ordered CdS₀.₇₅Se₀.₂₅ (space group Cm) by DFT (PBE) -> volume 27.0 A^3/atom
MgCNi₃ (space group Pm3̄m) by DFT (PBE) -> volume 11.1 A^3/atom
ordered Sr₀.₅Ca₀.₅O (space group R3̄m) by rigid-ion Morse (force field) -> volume 15.2 A^3/atom
MgCdTe2 (space group P-4m2), -2.4% uniaxial strain along [001] by DFT (PBEsol) -> volume 34.2 A^3/atom